First-principles data

When a Ga atom (with a share of the trapped electrons; neighbours O at 1.86, 1.98 and 2.09 Å; nearest metal Zn at 2.53 Å; 1.61 Å from the defect) at an O vacancy (charge 0; the missing O was bonded to 2 Ga and 1 Zn; nearest metals Zn at 1.4 Å, Ga at 1.6 Å, Ga at 2.6 Å, Ga at 3.2 Å and Zn at 3.5 Å) in non-crystalline InGaZnO4 formed by cooling at 3 kelvin per picosecond is calculated with r2SCAN meta-GGA (remark: not checked against measurements; a learned potential made the glass; with the core hole its sign may differ), the initial-state Ga 1s binding-energy shift (relative to its element's mean in the defect-free film) is 0.04 eV and the initial-state Ga 1s binding-energy shift (relative to the same atom without the defect) is -0.14 eV.